{"compound": "LiEuH3", "space_group": "Pm-3m, No. 221", "method": "r2SCAN+rVV10", "maximum atomic magnetic moment μ_max [Bohr magnetons]": 6.75, "volume magnetization μ_0M [T]": 1.61, "magnitude of the spin polarisation P at the Fermi energy [%]": 100, "energy gain of the FM state over the most stable alternative spin configuration [meV per magnetic atom]": 28}